According to r²SCAN+U, CoSr<sub>2</sub>F<sub>6</sub> (P2<sub>1</sub>/c) has a paramagnetic Curie temperature θ<sub>p</sub> of -0.047 K. According to r²SCAN+rVV10, Sn<sub>2</sub>As<sub>2</sub>Se<sub>5</sub> (P-3m1) has a volume per atom of 24.6 Å^3/atom. According to r2SCAN, CaBeNbN3 (P21/m) has an avg. Bader charge (Ca) of 1.52 e, an avg. Bader charge (Be) of 1.70 e, an avg. Bader charge (Nb) of 2.45 e and an avg. Bader charge (N) of -1.89 e. At the r²SCAN+rVV10 level, C<sub>10</sub>H<sub>14</sub>N<sub>2</sub>O<sub>4</sub>S (P-1) shows an elastic stiffness C45 of -1.9 GPa, an elastic stiffness C46 of -0.8 GPa and an elastic stiffness C56 of -1.0 GPa. According to r2SCAN, SnPd<sub>3</sub>Sr<sub>3</sub> (Cmcm) has an unscreened intraband plasma energy of 2.73 eV, a lowest unscreened intraband plasma energy over electric-field directions of 1.57 eV, a lowest-energy plasmon of 10.15 eV, a −ε′/ε″ (633 nm) of 0.41, a solar absorptivity of the opaque material of 43 % and a visible transmittance T<sub>vis</sub> at a film thickness of 10 nm of 41 %. At the r2SCAN level, Pt<sub>4</sub>Ca<sub>2</sub>Si<sub>3</sub>Sb (P-4m2) shows a formation energy per atom of -0.90 eV atom⁻¹. At the r2SCAN level, Nb<sub>2</sub>SbO<sub>6</sub> (C2/c) shows a saturation magnetic polarisation J<sub>s</sub> of 0.10 T and a spin polarization at the Fermi level of 100 %. According to r2SCAN, Mg<sub>3</sub>Ca<sub>4</sub>H<sub>14</sub> (P-62m) has a volume per atom of 10.9 Å^3/atom. At the HSE06 level, NiZnSi<sub>2</sub>O<sub>6</sub> (C2/c) shows a highest Ni on-site moment magnitude within atom-centered spheres of 1.73 μB. According to r²SCAN+rVV10, C<sub>5</sub>H<sub>12</sub>CuN<sub>2</sub>O<sub>4</sub> (P-1) has an elastic stiffness C24 of 1.9 GPa, an elastic stiffness C25 of 2.9 GPa, an elastic stiffness C26 of -1.6 GPa, an elastic stiffness C34 of 1.0 GPa, an elastic stiffness C35 of -2.5 GPa and an elastic stiffness C36 of 1.7 GPa. At the r²SCAN+rVV10 level, SnScCuTe<sub>3</sub> (Pnma) shows a formation energy per atom of -0.67 eV atom⁻¹. At the r2SCAN level, AuAg<sub>3</sub>Sc (Cm) shows an avg. Bader charge (Sc) of 1.63 e, an avg. Bader charge (Ag) of -0.27 e and an avg. Bader charge (Au) of -0.84 e. According to r2SCAN, AlPd<sub>2</sub>Y<sub>6</sub> (Immm) has an absorption cross section per unit volume of a small sphere in water from 400 to 700 nm of 22 μm²/μm³ and an absorption cross section per unit volume of a small sphere in water from 700 to 1350 nm of 5.5 μm²/μm³. At the HSE06 level, V<sub>6</sub>Cu<sub>2</sub>O<sub>15</sub> (P-1) shows a highest V on-site moment magnitude within atom-centered spheres of 0.55 μB. At the r²SCAN+U+rVV10 level, CoCs<sub>3</sub>Cl<sub>7</sub> (P2<sub>1</sub>/c) shows an avg. Bader vol. (Cs) of 37.0 Å³, an avg. Bader vol. (Co) of 8.5 Å³ and an avg. Bader vol. (Cl) of 30.1 Å³. At the r²SCAN+rVV10 level, C6H2Br2ClF (P21/c) shows a C 2p orbital occupancy per atom of 2.6, a mean energy of the filled carbon 2p states measured from the valence band edge of -5.02 eV, a H 1s orbital occupancy per atom of 0.7, a mean energy of the filled hydrogen 1s states measured from the valence band edge of -6.00 eV, a Br 4p orbital occupancy per atom of 5.0 and a mean energy of the filled bromine 4p states measured from the valence band edge of -2.39 eV. At the r²SCAN+rVV10 level, C<sub>8</sub>H<sub>8</sub>Cl<sub>2</sub>CoN<sub>2</sub>S<sub>2</sub> (C2/c) shows an avg. Bader charge (N) of -1.29 e, an avg. Bader charge (H) of 0.29 e, an avg. Bader charge (Co) of 1.03 e, an avg. Bader charge (C) of 0.08 e, an avg. Bader charge (S) of -0.02 e and an avg. Bader charge (Cl) of -0.67 e. At the r²SCAN+rVV10 level, Tl<sub>3</sub>GeTe<sub>3</sub> (P-1) shows an avg. Bader charge (Tl) of 0.44 e, an avg. Bader charge (Ge) of 0.34 e and an avg. Bader charge (Te) of -0.55 e. At the r2SCAN level, V2MoRh3 (P4/mmm) shows an avg. Bader charge (V) of 1.03 e, an avg. Bader charge (Mo) of 0.66 e and an avg. Bader charge (Rh) of -0.91 e. At the r²SCAN+rVV10 level, In3SnBi (C2/m) shows a product of resistivity and electron mean free path along the least favourable axis of 16.2 ×10⁻¹⁶ Ω m². According to r2SCAN, Li6Sb2S7 (C2/m) has a Sb 5s orbital occupancy per atom of 1.6, a centroid of the occupied Sb 5s PDOS (E<sub>F</sub> = 0) of -9.56 eV, a Sb 5p orbital occupancy per atom of 2.4, a S 3p orbital occupancy per atom of 5.0 and a centroid of the occupied S 3p PDOS (E<sub>F</sub> = 0) of -2.62 eV. At the r2SCAN level, CrAsSe (P2<sub>1</sub>3) shows a K<sub>0</sub> of 89 GPa. According to r2SCAN, In<sub>4</sub>Sr<sub>9</sub> (I4/m) has an elastic stiffness C11 of 30.1 GPa, an elastic stiffness C12 of 17.4 GPa, an elastic stiffness C13 of 15.9 GPa, an elastic stiffness C33 of 39.0 GPa, an elastic stiffness C44 of 15.8 GPa and an elastic stiffness C66 of 2.2 GPa. According to r²SCAN+rVV10, Sn<sub>5</sub>Sb<sub>4</sub>Te (Immm) has an intraband plasma frequency of 7.54 eV, a v<sub>F</sub>,rms of 12.9 ×10⁵ m/s, a ρ<sub>0</sub> × λ of 11.5 ×10⁻¹⁶ Ω m², a plasma frequency along the direction where it is lowest of 7.14 eV, an ω<sub>p</sub>,max of 7.79 eV and a ρ × λ (best axis) of 10.8 ×10⁻¹⁶ Ω m². According to r2SCAN, GaIn<sub>3</sub>Ba<sub>3</sub> (C2/m) has a distance between the nearest indium and gallium atoms of 2.82 Å, a d<sub>NN</sub>(In–In) of 3.15 Å, a distance between the nearest barium and gallium atoms of 3.53 Å and a distance between the nearest barium and indium atoms of 3.60 Å. According to r2SCAN, AlAg<sub>3</sub>La<sub>6</sub> (P2<sub>1</sub>/m) has an avg. Bader charge (La) of 0.98 e, an avg. Bader charge (Ag) of -1.43 e and an avg. Bader charge (Al) of -1.63 e. According to r2SCAN, Al<sub>2</sub>Au<sub>6</sub>Cu (Fmmm) has a density of states at the Fermi energy including spin-orbit interaction of 0.28 per eV per atom. At the r²SCAN+rVV10 level, C<sub>7</sub>H<sub>7</sub>BO<sub>3</sub> (Cc) shows a computed band-gap energy of 2.93 eV. At the r2SCAN level, Au<sub>2</sub>CuY<sub>3</sub> (P-3m1) shows a distance between the nearest yttrium and gold atoms of 3.00 Å and a distance between the nearest yttrium and copper atoms of 3.04 Å. At the r²SCAN+rVV10 level, PaTlRb<sub>2</sub>Te<sub>4</sub> (P2/m) shows an EFG V<sub>zz</sub> (Tl) of -2.60 ×10²¹ V/m² and a thallium electric field gradient (EFG) asymmetry parameter of 0.82. According to r²SCAN+rVV10, C21H19P (P1) has a formation energy per atom of 0.01 eV atom⁻¹. According to HSE06, Sn<sub>2</sub>Au<sub>2</sub>PdSb<sub>2</sub> (C2/m) has a computed band-gap energy of 0.00 eV.